## Ca3CoN3 (space group P63/m, No. 176)
r2SCAN meta-GGA results
electron density-of-states effective mass: 13 mₑ
NC (300 K): 1.1e+21 per cm³
energy distance to the next-lowest conduction band with the same spin orientation: 0.00 eV
effective mass (holes): 11 mₑ
effective hole mass for density of states calculations: 12 mₑ
effective DOS Nv (T = 300 K): 1e+21 per cm³

## Au3Mg8Sn2 (space group Cmmm, No. 65)
r2SCAN meta-GGA results
dip position in the reflection spectrum: 540 nm
reflectance at the local minimum of the reflection spectrum: 50 %

## C14H13BClF2N3O (space group P-1, No. 2)
r2SCAN + SOC results
hole-band spin splitting: 0.00 meV
linear-in-k valence-band spin-splitting parameter: 0.00 eV Å
conduction-electron spin splitting: 0.00 meV
conduction-band spin-splitting constant α: 0.00 eV Å

## F6MgMn2 (space group P42/mnm, No. 136)
r2SCAN + SOC results
magneto-crystalline anisotropy energy density K_MCA: 0.072 MJ/m³
magnetocrystalline anisotropy (MCA): 0.025 meV per magnetic atom

## Ca2FeIrO6 (space group C2/m, No. 12)
r2SCAN+U results
DOS at EF: 0.26 per eV per atom

## As2OZr6 (space group C2/m, No. 12)
r2SCAN meta-GGA results
average QTAIM charge of Zr: 0.88 e
average QTAIM charge of As: -1.88 e
average QTAIM charge of O: -1.48 e

## RbTaOBr2Cl2 (space group C2)
HSE06 hybrid DFT results
calculated direct band gap: 3.38 eV
calculated Eg (with SOC): 3.23 eV
calculated Eg^dir (with SOC): 3.23 eV

## ternary skutterudite Co2Ge3Se3
r2SCAN meta-GGA results
bulk modulus: 106 GPa

## Ir2Zn5Ga (space group Immm)
r2SCAN meta-GGA results
absorption cross section per unit volume of a small sphere in water from 400 to 700 nm: 17 μm²/μm³
absorption cross section per unit volume of a small sphere in water from 700 to 1350 nm: 5.6 μm²/μm³

## SrGeSe3 (space group P21/c)
r2SCAN + SOC results
r²SCAN bandgap including SOC: 0.86 eV

## Mn2P12W (space group C2/c, No. 15)
r2SCAN meta-GGA results
elastic stiffness constant C46: 14.5 GPa

## Sr2Pb2HoCu3O8 (space group P21/c)
r2SCAN shifted to the HSE06 gap results
remark: 4f levels left out
calculated absorption onset energy minus bandgap: 0.03 eV
threshold energy for direct absorption of 10 per micrometer: 2.97 eV
589 nm absorption coefficient due to k-conserving transitions: 0.00 per μm
ideal solar cell efficiency for a 0.5 μm thick absorber with direct absorption only: 12.8 %